Simulation summary

| formula | symmetry | system | theory | remark | result |
|---|---|---|---|---|---|
| AlN | - | (N_i + N_i) complex, charge -1, C1 symmetry, local vibrational mode: the 3rd highest of 3 found about its light atoms | DFT-r2SCAN | the defect has a further local mode, which wasn't calculated | share of the mode's kinetic energy (on one of the defect's two N) 0.30; share of the mode's kinetic energy (on an N 1.44 Å from the defect's N) 0.28; share of the mode's kinetic energy (on a nearby N) 0.20; share of the mode's kinetic energy (on the other of the defect's two N) 0.10; share of the mode's kinetic energy (on an Al 1.80 Å from the defect's N) 0.02; angle of the motion from the c axis (for one of the defect's two N) 89 degrees |
| CH3CH(CH3)OH* on hfac-precovered Rh(111) (1.3 hfac/nm²) | - | 1.57 nm² cell, hfac: hexafluoroacetylacetonate | optB88-vdW//rev-vdW-DF2 | the same calculation in rev-vdW-DF2 missed its lab check on clean surfaces; the clean surface's cell may differ in width | change in adsorption energy from the clean surface (positive if weaker) -0.57 eV |
| the gas-phase abstraction Al(C2H5)3 + H → Al(C2H4)(C2H5)2 + H2 | - | - | transition-state theory with Eckart tunneling on r2SCAN-D4//ωB97X-D3(BJ) | - | log10 of the rate constant in cm³ molecule⁻¹ s⁻¹ (100 °C, high-pressure limit) -8.7; log10 of the rate constant in cm³ molecule⁻¹ s⁻¹ (200 °C, high-pressure limit) -8.7; log10 of the rate constant in cm³ molecule⁻¹ s⁻¹ (300 °C, high-pressure limit) -8.8; log10 of the rate constant in cm³ molecule⁻¹ s⁻¹ (400 °C, high-pressure limit) -8.9 |
| HfZrO4 | Pc, no. 7 | N_i defect, overall spin moment 0 μB when the defect charge is +3, 1 μB when it is +2, metastable arrangement when it is +2 | HISS | the host also self-traps holes; such values missed their lab check | vertical photoionization energy (hole release from charge +3) 6.22 eV |
| gas-phase dissociative electron attachment e⁻ + Pd(OH)(hfac) → Pd(OH)⁻ + hfac | - | hfac: hexafluoroacetylacetonato | ωB97M-V//ωB97X-D3(BJ) | not checked against measurements | thermochemical threshold energy at 0 K 1.66 eV |
| protolytic elimination of CH4 from Al(CH3)3 + CH3SH to form Al(CH3S)(CH3)2 in the gas phase | - | - | transition-state theory with Eckart tunneling on PBE0-D3(BJ)//ωB97X-D3(BJ) | the same calculation in ωB97M-V missed its lab check on rates | log10 of the rate constant in cm³ molecule⁻¹ s⁻¹ (100 °C, high-pressure limit) -14.4; log10 of the rate constant in cm³ molecule⁻¹ s⁻¹ (200 °C, high-pressure limit) -14.3; log10 of the rate constant in cm³ molecule⁻¹ s⁻¹ (300 °C, high-pressure limit) -14.2; log10 of the rate constant in cm³ molecule⁻¹ s⁻¹ (400 °C, high-pressure limit) -14.1 |
| amorphous Ga-Zn oxide (Ga:Zn = 2:1) | - | Ga atom (neighbours O at 1.84, 1.85 and 1.91 Å; H at 1.57 Å; nearest metal Zn at 2.96 Å; 1.57 Å from the defect) at interstitial H (charge -1; as H on metal; nearest metals Ga at 1.6 Å, Ga at 2.7 Å, Zn at 2.8 Å, Zn at 3.0 Å and Ga at 3.0 Å) | DFT-r2SCAN | not checked against measurements; a learned potential made the glass; usually not the lowest form at this charge; includes a lasting rearrangement of the glass; without the cell's charged background, about 0.2 eV higher per unit of positive charge; with the core hole its sign may differ | initial-state Ga 1s binding-energy shift (relative to its element's mean in the defect-free film) -0.31 eV; initial-state Ga 1s binding-energy shift (relative to the same atom without the defect) -0.23 eV |
| c-BN | - | (Mg_B + C_B) complex, charge -1, spin 1/2, about C1 symmetry, nucleus: B with 4 N at 1.54 to 1.57 Å, 2.31 Å from the atom with the most spin | DFT-HSE06 | this charge is never the stable one; in a test radical the isotropic part was over 25% off the all-electron value | isotropic ¹¹B hyperfine coupling a 14.7 MHz; axial ¹¹B hyperfine coupling b (A∥ = a + 2b) 1.28 MHz |
| rutile SnO2 | P42/mnm, no. 136 | (N_O + Ga_Sn) complex, charge -1, spin 1/2, about C2v symmetry, nucleus: Ga with 5 O at 1.98 to 2.04 Å and 1 N at 2.03 Å, part of the defect, 2.03 Å from the atom with the most spin | DD-PBE0 on HSE06 geometries | the sign means little, as η is near 1 | quadrupole coupling eQVzz/h of ⁶⁹Ga 17.2 MHz |
| [Cu(NO3)(OH)(H2O)4] species in an aqueous medium | - | octahedral, doublet, ligand bound by 1 O; ligand, in any protonation state: nitrate | ωB97M-V/SMD//B3LYP-D4 with no outer waters | - | intrinsic atomic orbital charge on Cu 1.41 e; intrinsic atomic orbital charge on the NO3 ligand -0.83 e; mean intrinsic atomic orbital charge per water ligand 0.04 e; intrinsic atomic orbital charge on the hydroxide ligand -0.76 e; intrinsic atomic orbital charge on the most positive H 0.432 e; spin population on Cu 0.76 |
| interstitial H near the interface of HfO2 on GaAs(110) | - | 0.0 Å into the GaAs from interface 2, the lower (110) face of GaAs against HfO2, bonded to 1 H at charge +1, bonded to 1 Hf at charge -1 | DFT-HSE06 | one site in one model; a metastable level; the defect moves or rebonds away from this site; this method missed its lab check | transition level above valence band of GaAs (0/-1) 0.53 eV; transition level below conduction band of GaAs (0/-1) 0.72 eV; transition level above valence band of amorphous HfO2 (0/-1) 3.63 eV; transition level below conduction band of amorphous HfO2 (0/-1) 1.92 eV |
| C | Fd-3m, no. 227 | Au_C defect, charge +2, spin 1/2, about C3v symmetry, nucleus: C with 3 C at 1.50 Å and 1 Au at 1.89 Å, with the most spin | r2SCAN on HSE06 geometries | in a test radical the isotropic part was over 25% off the all-electron value | isotropic ¹³C hyperfine coupling a 96.4 MHz; axial ¹³C hyperfine coupling b (A∥ = a + 2b) 53.4 MHz |
| InGaZnO4 | P2/m, no. 10 | (V_Ga + Hf_In) complex, ordered cation arrangement, at the In site with 6 O nearest neighbours, mean distance 2.19 Å, net magnetization 2 μB in charge state 0 and 1 μB in charge state -1 | DD-r2SCAN + one-dimensional multiphonon theory with HSE06 coupling | one charge is never the lowest (negative U); from an extrapolated curve; such values missed their lab check badly, and real capture can be far faster | direct multiphonon capture cross-section at 300 K (electron capture at charge 0) 4.5e-18 cm² |
| TiB2 | P6/mmm, no. 191 | nitrogen hopping between interstitial positions, along [001], where transport is fastest, 1 bar N2 atmosphere, treated as an ideal dilute solution without compound formation | PBEsol + harmonic transition-state theory on rescaled r2SCAN geometries and vibrations | not checked against measurements; one hop wasn't confirmed by a DFT saddle, so a barrier may be higher; reaching this path from the most stable site may cost more | log10 of the permeability in atoms/(m s) (100 °C) -48.1; log10 of the permeability in atoms/(m s) (400 °C) -18.9; log10 of the permeability in atoms/(m s) (800 °C) -5.1 |
| the reaction Ni(iPr-amd)2* → Ni(CH3CH(CH2)NC(CH3)NCH(CH3)CH3)(iPr-amd)* + H* on Al/Ni-terminated NiAl(110) precovered with 3.0 C2H5 per nm² | - | 1.64 nm² cell, iPr-amd: N,N'-diisopropylacetamidinate | harmonic transition-state theory on RPBE//rev-vdW-DF2 | the surface itself rearranges; any barrier to entering the layer is left out; may be too fast, as any rise to the separated fragments isn't counted | log10 of the reaction probability per collision from the gas (300 °C, if the layer doesn't block it) -47.2 |
| a-GaZnO (Ga:Zn = 5:1) | - | Ga atom (bonded to 5 O; 3.83 Å from the defect) at interstitial H (charge +1; as a hydroxyl; nearest metals Ga at 2.3 Å, Ga at 2.5 Å, Zn at 2.6 Å, Ga at 2.6 Å and Zn at 3.1 Å) | DFT-r2SCAN | such values missed their lab check; a learned potential made the glass | quadrupole coupling C_Q of ⁷¹Ga -11.2 MHz; field-gradient asymmetry η 0.41 |
| XeF2 on the bare (110) surface of rutile TiO2 | - | not dissociated, surface concentration 0.87E14 cm-2 | r2SCAN+rVV10 | at best metastable, as a reacted form is lower in r2SCAN+rVV10 | shortest bond from adsorbate F to surface Ti 2.14 Å; largest change in Xe-F bond length on adsorption 0.095 Å |
| zinc-blende SiC | - | Cr_Si defect, total spin moment of 1 μB in the +1 charge state and 2 μB in the 0 charge state | DD-r2SCAN | such values missed their lab check | vertical emission energy if radiative (electron capture at charge +1) 2.04 eV; vertical photoionization energy (hole release from charge +1) 0.56 eV |
| amorphous Ga-Zn oxide (Ga:Zn = 1:5) | - | O atom (neighbours Ga at 1.84 Å (which has 4 O), Zn at 1.98 Å (4 O), Zn at 2.06 Å (4 O), Zn at 2.09 Å (4 O); 3.83 Å from the defect) at interstitial H (charge -1; as H on metal; nearest metals Zn at 1.6 Å, Zn at 1.7 Å, Ga at 3.3 Å, Zn at 3.4 Å and Zn at 3.5 Å) | HSE06 ΔSCF on r2SCAN geometries | not checked against measurements; a learned potential made the glass; usually not the lowest form at this charge; includes a lasting rearrangement of the glass; without the cell's charged background, about 0.2 eV higher per unit of positive charge | core-level O 1s binding-energy shift (relative to its element's mean in the defect-free film) 0.46 eV |
| a bilayer of BiTeBr (Br-Bi-Te from the bottom) on BiTeBr (Te-Bi-Br from the bottom) in AbC BcA stacking | - | sites lettered from the bottom, anions in capitals | optB86b-vdW | not checked against measurements | interlayer shear mode of rigid layers 11.5 cm-1; interlayer breathing mode of rigid layers 21.5 cm-1 |
| an intermediate of the gas-phase ligand exchange Pt(CH3)2(cod) + SiH2Cl2 → PtH(CH3)(cod) + SiHCl2CH3 | - | singlet, whose only reacting bonds are the old Pt-C and the new Pt-H; cod: 1,5-cyclooctadiene | ωB97X-D3(BJ) | - | entropy at 298 K and 1 bar relative to the separated reactants -183.3 J/(mol K); Pt-Si distance (additional bond between the two reactants) 2.27 Å; Pt-Si Mayer bond order (additional bond between the two reactants) 0.88; total Hirshfeld charge on the first reactant's atoms 0.23 e |
| MgO | - | Hf_Mg defect, total spin moment of 1 μB in the +1 charge state and 2 μB in the 0 charge state | HISS | the carrier changes its orbital on the way; from an extrapolated curve; such barriers missed their lab check, and real ones can be far lower | classical capture barrier from the configuration-coordinate curves (electron capture at charge +1) 0.07 eV; Marcus capture barrier (electron capture at charge +1) 0.07 eV |
| HCl-induced splitting of Ga(OH)2(H2O)-OGa(OH)2(H2O) (Ga2O3 model cluster) at its Ga–O bond under aqueous conditions | - | extra explicit H2O: 3, etchant: 1 mol/L, preassociated, pathway: metal binds incoming ligand first | LC-ωPBE-D3(BJ)/SMD//B3LYP-D4 | this method missed its lab check; includes the metal's uptake of water; the metal may hold too few waters; forms with a further bridge, which can be much lower, were left out | Gibbs energy of the reactant complex relative to the separated reactants (25 °C) -34.5 kJ/mol; Gibbs energy of the first transition state relative to the separated reactants (Ga-Cl forms and H transfer, 25 °C) -24.5 kJ/mol; Gibbs energy of the product complex relative to the separated reactants (25 °C) -39.3 kJ/mol |
| Te-doped SnO2 (P42/mnm, 4.17% of Sn sites substituted, 1.1×10²¹ cm⁻³) | - | non-SOC calculation, ordered array of neutral impurities, host at its undoped r2SCAN lattice constants | LAK on r2SCAN geometries | not checked against measurements | mean energy of the Te p level in the conduction band (above the valence band edge) 5.42 eV; bottom of the Te p level in the conduction band (above the valence band edge) 5.15 eV; top of the Te p level in the conduction band (above the valence band edge) 5.52 eV; filling of the Te p level in the conduction band 0.0 %; share on Te of the Te p level in the conduction band 41 % |
| BAs (F-43m) at 6.25% Ge occupancy of the As site (2.3×10²¹ Ge atoms per cm³) | - | non-SOC calculation, ordered array of neutral impurities, host at its undoped r2SCAN lattice constants | LAK on r2SCAN geometries | the same calculation in HSE06 missed its lab check | optical effective mass of the holes 0.394 m_e; unscreened plasma energy 2.83 eV |
| amorphous 3:1:1 indium-gallium-zinc oxide | - | O atom (bonded to 3 In at 2.02 to 2.11 Å), undefected host, quenched structure no. 7 | LAK on r2SCAN geometries | such values missed their lab check; a learned potential made the glass | quadrupole coupling C_Q of ¹⁷O 4.55 MHz |
| bare Mo(110) | - | one impact of a neutral 50 eV Ar atom, incident at 55° from the normal, on a line that passes 1.26 Å from Mo at the top and 1.00 Å from Mo at the top, slab at 0 K | r2SCAN molecular dynamics | one trajectory, not a mean | kinetic energy of the reflected Ar 30.14 eV; share of its energy that the reflected Ar keeps 60.3 %; exit angle of the reflected Ar (from the normal) 35 degrees; scattering angle of the reflected Ar (from its incident direction) 91 degrees |
| Ti2N | P42/mnm, no. 136 | iodine hopping between interstitial positions, fastest direction: [001] | PBEsol + harmonic transition-state theory on rescaled r2SCAN geometries and vibrations | not checked against measurements; the lowest interstitial has a host atom off its site, which may take a high barrier to reach; in the undisturbed crystal it would dissolve less, bind to vacancies more strongly and perhaps move faster; the small cell strains the interstitial, raising its energy; the small cell strains the saddle, raising its energy; one saddle of the network is mostly a move of host atoms, with an assumed prefactor; most of the impurity would be trapped at vacancies, so a measured diffusivity would be lower; reaching this path from the most stable site may cost more | log10 of the diffusivity in m²/s (100 °C) -14.2; log10 of the diffusivity in m²/s (400 °C) -11.3; log10 of the diffusivity in m²/s (800 °C) -9.9; activation energy of diffusion (Arrhenius slope at 400 °C) 0.48 eV; log10 of the diffusion prefactor D0 in m²/s (400 °C) -7.7 |
| Mg3CdTe4 | P-43m, no. 215 | B_i defect, atomically ordered alloy | DD-RSH-CAM | a lower state may be missing; spin-orbit coupling matters here, and is left out; this method missed its lab check | transition level above valence band (+3/+1) 1.22 eV; transition level below conduction band (+3/+1) 2.14 eV; transition level above valence band (+1/0) 2.04 eV; transition level below conduction band (+1/0) 1.32 eV; transition level above valence band (0/-1) 2.53 eV; transition level below conduction band (0/-1) 0.82 eV |
| clean Cu(111) | - | C atom (bonded to 3 H and N) of intact adsorbed HNEtMe, θ = 1.14 nm⁻² | PBEsol ΔSCF on r2SCAN+rVV10 geometries | its lab check passed, but had no case like this | core-level C 1s binding energy (from the Fermi level, calibrated to one measured line) 285.69 eV |
| protolytic elimination of HF from TaF4I + HI to form TaF3I2 in the gas phase | - | - | ωB97M-V//ωB97X-D3(BJ) | - | Eckart tunneling factor at the highest transition state (100 °C) 1; Eckart tunneling factor at the highest transition state (200 °C) 1; Eckart tunneling factor at the highest transition state (300 °C) 1; Eckart tunneling factor at the highest transition state (400 °C) 1 |
| N2H4(a) → NH2NH(a) + H(a) on Ru(0001) precovered with 1.3 hexafluoroacetylacetonato ligands/nm² | - | 1.59 nm² cell, hfac: hexafluoroacetylacetonate | r2SCAN+rVV10//rev-vdW-DF2 | the same calculation in rev-vdW-DF2 missed its lab check on clean surfaces' barriers; any barrier to entering the layer is left out | energy of the transition state relative to the gas-phase reactant -1.38 eV |